Simulation summary

We ran r²SCAN on the (001) surface of KCr4O8 (I4/m) (ending in KCr4O8 over KCr4O8) and found that its change in distance of the outermost K atoms from the slab midplane on relaxation is 0.42 Å and its change in distance of the outermost Cr atoms from the slab midplane on relaxation is -0.15 Å. When the (110) surface of BNbNi (Cmcm) (outermost layer Nb, subsurface Ni) is calculated with r²SCAN, the change in distance of the outermost Nb atoms from the slab midplane on relaxation is -0.16 Å. When the (10-11) surface of F6NiPd (R-3) (outermost layer a half-occupied layer of Ni, subsurface F) is calculated with r2SCAN+U, the change in distance of the outermost Ni atoms from the slab midplane on relaxation is -1.45 Å. When the (101) surface of Sr3SiO5 (I4/mcm) (ending in half a plane of O over O and Sr) is calculated with r²SCAN, the change in distance of the outermost O atoms from the slab midplane on relaxation is -0.32 Å. When the (110) surface of indium(III) sulfide (In2S3) (I41/amd) (outermost layer a half-occupied layer of In3S6, subsurface In) is calculated with r²SCAN, the change in distance of the outermost In atoms from the slab midplane on relaxation is -0.31 Å. When the (111) surface of Heusler AlHfPd2 (Fm-3m) (outermost layer a half-occupied layer of Al, subsurface Pd) is calculated with r²SCAN, the change in distance of the outermost Al atoms from the slab midplane on relaxation is -0.30 Å. When the (100) surface of InSSc3 (Pnma) (outermost layer Sc, subsurface In) is calculated with r²SCAN, the change in distance of the outermost Sc atoms from the slab midplane on relaxation is -0.24 Å. We ran r²SCAN on the (101) surface of BaBiO(BO3) (Pnma) (ending in 2 O over O) and found that its change in distance of the outermost O atoms from the slab midplane on relaxation is -0.14 Å. When the (101) surface of Bi2Pd2Sr (P4/nmm) (outermost layer PdBi, subsurface PdBi and Sr) is calculated with r2SCAN+rVV10, the change in distance of the outermost Bi atoms from the slab midplane on relaxation is 0.13 Å and the change in distance of the outermost Pd atoms from the slab midplane on relaxation is -0.17 Å. We ran r²SCAN on the (12-2) surface of Cu3Nb2O8 (P-1) (outermost layer CuO3, subsurface CuNb2O2) and found that its change in distance of the outermost O atoms from the slab midplane on relaxation is 0.01 Å and its change in distance of the outermost Cu atoms from the slab midplane on relaxation is -0.07 Å. When the (001) surface of Pd5Te (C2/m) (ending in half a plane of Te over Pd) is calculated with r²SCAN, the change in distance of the outermost Te atoms from the slab midplane on relaxation is -0.29 Å. We ran r²SCAN on the (110) surface of AlB2Cr2 (Cmmm) (outermost layer a half-occupied layer of Al, subsurface B) and found that its change in distance of the outermost Al atoms from the slab midplane on relaxation is -0.10 Å. When the (111) surface of BInLa3 (Pm-3m) (outermost layer a half-occupied layer of B, subsurface La3In) is calculated with r²SCAN, the change in distance of the outermost B atoms from the slab midplane on relaxation is -0.29 Å. When the (0001) surface of BaFe4O8Sr (P-31m) (outermost layer a half-occupied layer of BaO2, subsurface 2 Fe) is calculated with r2SCAN+U, the change in distance of the outermost Ba atoms from the slab midplane on relaxation is -0.14 Å. When the (001) surface of Al2CaGa2 (I4/mmm) (outermost layer a half-occupied layer of Ca, subsurface Ga) is calculated with r²SCAN, the change in distance of the outermost Ca atoms from the slab midplane on relaxation is -0.14 Å. When the (010) surface of SrSn2O3 (Pcca) (ending in 2 Sn over 3 O) is calculated with r2SCAN+rVV10, the change in distance of the outermost Sn atoms from the slab midplane on relaxation is 0.01 Å. We ran r²SCAN on the (10-13) surface of B6Nb2Ta (P6/mmm) (outermost layer 3 B, subsurface TaNb2) and found that its change in distance of the outermost B atoms from the slab midplane on relaxation is -0.05 Å. We ran r²SCAN on the (001) surface of LaMgNiSn2 (P4/nmm) (outermost layer a half-occupied layer of Mg, subsurface Sn) and found that its change in distance of the outermost Mg atoms from the slab midplane on relaxation is -0.23 Å. When the (100) surface of bismuth pentafluoride (BiF5) (I4/m) (outermost layer F, subsurface F) is calculated with r2SCAN+rVV10, the change in distance of the outermost F atoms from the slab midplane on relaxation is -0.02 Å. We ran r²SCAN on the (001) surface of scandium monoxide (ScO) (Pmmn) (outermost layer O, subsurface Sc) and found that its change in distance of the outermost O atoms from the slab midplane on relaxation is -0.18 Å. We ran r²SCAN on the (011) surface of TiFe6Al6 (Immm) (ending in half a plane of Fe over 2 Al) and found that its change in distance of the outermost Fe atoms from the slab midplane on relaxation is -0.15 Å. We ran r²SCAN on the (102) surface of CuHfSi2 (P4/nmm) (outermost layer CuSi, subsurface Hf) and found that its change in distance of the outermost Si atoms from the slab midplane on relaxation is -0.16 Å and its change in distance of the outermost Cu atoms from the slab midplane on relaxation is -0.03 Å. When the (001) surface of lead(IV) oxide (PbO2) (Pnma) (outermost layer a half-occupied layer of O, subsurface Pb, a half-occupied layer of O, 2 O, Pb, Pb, 2 O and 2 O) is calculated with r²SCAN, the change in distance of the outermost O atoms from the slab midplane on relaxation is -0.13 Å. When the (0001) surface of BaZrV2O8 (P-3m1) (ending in half a plane of Ba over O) is calculated with r²SCAN, the change in distance of the outermost Ba atoms from the slab midplane on relaxation is -0.29 Å.